First-principles data

| Formula | Case | Theory | Remark | Result |
|---|---|---|---|---|
| amorphous InGaZnO4 (a-InGaZnO4) | O atom (of a hydroxyl; neighbours Zn at 2.03 Å (which has 3 O), In at 2.26 Å (5 O), In at 2.27 Å (6 O); H at 0.987 Å; 0.99 Å from the defect) at an O vacancy holding two H (charge +2; as one H on metal and a hydroxyl; the missing O was bonded to 3 In and 1 Zn; nearest metals In at 1.8 Å, Zn at 2.0 Å, In at 2.4 Å, In at 2.6 Å and Ga at 3.5 Å) | r2SCAN meta-GGA | not checked against measurements; a learned potential made the glass; includes a lasting rearrangement of the glass; without the cell's charged background, about 0.2 eV higher per unit of positive charge; with the core hole its sign may differ | O 1s binding energy shift in the initial-state approximation, relative to the O mean in the pristine film 1.42 eV; initial-state O 1s core-level shift (CLS) from the same atom's binding energy in the pristine structure 1.13 eV |
| low quartz (silica) | complex of an Al substitutional on Si and the F interstitial, charge -1, spin 1/2, about C1 symmetry, nucleus: F with 1 Si at 1.75 Å and 1 O at 1.99 Å, part of the defect, 1.99 Å from the atom with the most spin | HSE06 hybrid DFT | in a test radical the isotropic part was over 25% off the all-electron value | ¹⁹F hyperfine A-tensor eigenvalue with the smallest absolute value -183 MHz; middle-magnitude ¹⁹F HFC tensor principal component -187 MHz; principal fluorine-19 hyperfine coupling of greatest magnitude 1286 MHz; core-electron contribution A_1c to the ¹⁹F Fermi contact term -348 MHz |